Calculated properties

We ran r2SCAN meta-GGA on SrCa2N2 (P-3m1) and found that its single-axis rms displacement u_rms (Sr, 298 K) is 0.125 Å, its single-axis rms displacement u_rms (Ca, 298 K) is 0.100 Å and its single-axis rms displacement u_rms (N, 298 K) is 0.107 Å. When α-PbO2-type MgF2 is calculated with r2SCAN meta-GGA, the single-axis rms displacement u_rms (Mg, 298 K) is 0.076 Å and the single-axis rms displacement u_rms (F, 298 K) is 0.089 Å. When GaTeCl (Pnnm) is calculated with r²SCAN+rVV10, the single-axis rms displacement u_rms (Ga, 298 K) is 0.117 Å, the single-axis rms displacement u_rms (Te, 298 K) is 0.112 Å and the single-axis rms displacement u_rms (Cl, 298 K) is 0.158 Å. When IrGeP (Pmn2_1) is calculated with r2SCAN meta-GGA, the single-axis rms displacement u_rms (Ir, 298 K) is 0.050 Å, the single-axis rms displacement u_rms (Ge, 298 K) is 0.062 Å and the single-axis rms displacement u_rms (P, 298 K) is 0.059 Å. When B33 TiNi (Cmcm) is calculated with r2SCAN meta-GGA, the single-axis rms displacement u_rms (Ti, 298 K) is 0.078 Å and the single-axis rms displacement u_rms (Ni, 298 K) is 0.083 Å. When Er3O2F5 (Pnma) is calculated with r2SCAN meta-GGA, the single-axis rms displacement u_rms (Er, 298 K) is 0.064 Å, the single-axis rms displacement u_rms (O, 298 K) is 0.071 Å and the single-axis rms displacement u_rms (F, 298 K) is 0.101 Å. When FeAl3 (P4_2/mnm) is calculated with r2SCAN meta-GGA, the single-axis rms displacement u_rms (Fe, 298 K) is 0.057 Å and the single-axis rms displacement u_rms (Al, 298 K) is 0.082 Å. We ran r2SCAN meta-GGA on ScTaO4 (P2_1/c) and found that its single-axis rms displacement u_rms (Sc, 298 K) is 0.069 Å, its single-axis rms displacement u_rms (Ta, 298 K) is 0.061 Å and its single-axis rms displacement u_rms (O, 298 K) is 0.074 Å. When BaMn2As2 (I4/mmm) is calculated with r2SCAN meta-GGA, the single-axis rms displacement u_rms (Ba, 298 K) is 0.116 Å, the single-axis rms displacement u_rms (Mn, 298 K) is 0.096 Å and the single-axis rms displacement u_rms (As, 298 K) is 0.094 Å. We ran r²SCAN+rVV10 on C6H14Cl4N4 (Pnnm) and found that its single-axis rms displacement u_rms (C, 298 K) is 0.127 Å, its single-axis rms displacement u_rms (H, 298 K) is 0.189 Å, its single-axis rms displacement u_rms (N, 298 K) is 0.133 Å and its single-axis rms displacement u_rms (Cl, 298 K) is 0.157 Å. We ran r2SCAN meta-GGA on cubic SrSi2 and found that its single-axis rms displacement u_rms (Sr, 298 K) is 0.107 Å and its single-axis rms displacement u_rms (Si, 298 K) is 0.092 Å. We ran r2SCAN meta-GGA on PdPtS2 (Pmna) and found that its single-axis rms displacement u_rms (Pd, 298 K) is 0.084 Å, its single-axis rms displacement u_rms (Pt, 298 K) is 0.077 Å and its single-axis rms displacement u_rms (S, 298 K) is 0.078 Å. When YMoN3 (Ama2) is calculated with r2SCAN meta-GGA, the single-axis rms displacement u_rms (Y, 298 K) is 0.083 Å, the single-axis rms displacement u_rms (Mo, 298 K) is 0.058 Å and the single-axis rms displacement u_rms (N, 298 K) is 0.085 Å. We ran r²SCAN+U on MnGe(BO3)2 (R-3) and found that its single-axis rms displacement u_rms (Mn, 298 K) is 0.075 Å, its single-axis rms displacement u_rms (Ge, 298 K) is 0.056 Å, its single-axis rms displacement u_rms (B, 298 K) is 0.065 Å and its single-axis rms displacement u_rms (O, 298 K) is 0.070 Å. When MgZn2S3 (Cmc2_1) is calculated with r2SCAN meta-GGA, the single-axis rms displacement u_rms (Mg, 298 K) is 0.108 Å, the single-axis rms displacement u_rms (Zn, 298 K) is 0.106 Å and the single-axis rms displacement u_rms (S, 298 K) is 0.096 Å. We ran r2SCAN meta-GGA on SrHo2S4 (Pnma) and found that its single-axis rms displacement u_rms (Sr, 298 K) is 0.099 Å, its single-axis rms displacement u_rms (Ho, 298 K) is 0.084 Å and its single-axis rms displacement u_rms (S, 298 K) is 0.090 Å.